Calculated properties

lanthanum monosilicide, thin film exposing the (001) face, thickness ~12 Å, Sr replacing the outermost La atoms | DFT (PBEsol) | density of states within about 0.2 eV of the Fermi energy: 0.824 states/eV per atom
BaSrGe3 in Cmcm, #63, (001) face, 8.4 Å thick film | SG4 | density of states within about 0.2 eV of the Fermi energy: 0.448 states/eV per atom
Hf5Ga in Cmmm, #65, (010) face, 6.5 Å thick film | HSE06 hybrid DFT | computed VBM–CBM gap: 0.00 eV
Ga6PSb5 in Pm, #6, neutral Vac(Sb) defect (site 2 of 5), calculated in a cell of 24 atoms | vdW-DF3-opt2 | density of states within about 0.4 eV of the Fermi energy: 0.143 states/eV per atom
SrRh2Ga2 in P4/nmm | HSE06 hybrid DFT | computed VBM–CBM gap: 0.00 eV
SrNiCu2 in R-3m, #166, (11-20) face, 6.2 Å thick film | TM (remark: doubtful: it includes the strain energy of another functional's geometry) | surface formation energy: 1.40 J/m²
TaMo2Si6 in C222, #21 | r2SCAN meta-GGA | cell parameter a: 4.677 Å | lattice parameter b: 8.046 Å | unit-cell parameter c: 6.534 Å
cadmium indate in I41/amd, #141, Ag(In) defect, substitution level 1/8 | r2SCAN meta-GGA | cell parameter a: 6.521 Å | unit-cell parameter c: 9.214 Å | ⟨dNN⟩ (dopant site, 6-fold coordination): 2.208 Å | ΔV/V (per-atom volumes): -0.167 %
GaAl3N2As2 in P3m1, #156, Ge(As) defect (next to 4 Al), substitution level 1/8 | MVS | density of states within about 0.4 eV of the Fermi energy: 0.105 states/eV per atom
potassium difluoroiodate in Pca21, #29, (100) face, 4.1 Å thick film | vdW-DF | computed smallest direct gap: 4.346 eV
Ir3PtGe4 in Pm, #6, Al(Ge) defect (next to 4 Ir and 2 Pt), substitution level 1/16 | BEEF-vdW | density of states within about 0.4 eV of the Fermi energy: 0.390 states/eV per atom
L12 Pd3Cu, (111) face, 11.0 Å thick film | MEAM (force field) | surface formation energy: 1.36 J/m²